CaF2 (calcium fluoride) [Fm-3m, No. 225], Sr dopant on a Ca site (Sr_Ca); DD-RSH-CAM (remark: this charge state isn't settled); nearest-neighbour Sr–F distance, charge state +1: 2.39 Å; Sr dopant offset from the lattice site at q = +1: 0.04 Å